Calculated properties

* amorphous SiO2 with 4.1 F per nm², ligand transfer F* + AlCl3 → Cl* + AlFCl2, which hands Cl to a top Si atom (originally bonded to 3 O and 1 F), 1.45 nm² cell: transition-state theory on rev-vdW-DF2//r²SCAN+rVV10 (remark: r2SCAN+rVV10 missed its lab check on barriers; a higher saddle may lie on the way; one patch of a glass that a learned potential made; the surface is metastable, as it has a lower form) log10 of the rate of crossing the barrier in s⁻¹ (from the gas at 1 Torr, per free site, 150 °C) -3.3, log10 of the rate of crossing the barrier in s⁻¹ (from the gas at 1 Torr, per free site, 250 °C) -2.5, log10 of the rate of crossing the barrier in s⁻¹ (from the gas at 1 Torr, per free site, 350 °C) -1.9, log10 of the rate constant of crossing the barrier in s⁻¹ (from the adsorbed state, 150 °C) 0.5, log10 of the rate constant of crossing the barrier in s⁻¹ (from the adsorbed state, 250 °C) 2.7, log10 of the rate constant of crossing the barrier in s⁻¹ (from the adsorbed state, 350 °C) 4.2
* AlAs, manganese interstitial (Mn$_{i}$), in the most stable geometry along its diffusion pathway: GGA-PBEsol (remark: not checked against measurements) isotropic principal value of the elastic dipole (positive if it expands the crystal) (charge +2, Fermi level at the valence band top) 4.7 eV